Compound; Space group; Functional; Result
Ba2 Si1 Te4; P2_1/m, monoclinic; r2SCAN meta-GGA; calculated Eg (direct) 0.90 eV
Hf1 Pt1 Sc1 Tc1; F-43m, cubic; r2SCAN meta-GGA; intrinsic resistivity at 300 K 9 μΩ-cm
Ga5 H2 Si3 Sr5; R3m, rhombohedral; anisotropic Eliashberg theory in PBEsol; anisotropic Eliashberg Tc 2.8 K
Mo3Ir4Sn8; P-3m1; r2SCAN meta-GGA; "solar absorptance of a flat surface 45 %; plasmonic figure of merit −ε′/ε″ at 633 nm 0.00; reflectance R at λ = 633 nm 49 %; luminous transmittance in daylight (10 nm film) 24 %; polarization-dependent reflectance difference (633 nm) 2 points; ratio of the second-largest to the largest principal plasma energy 1"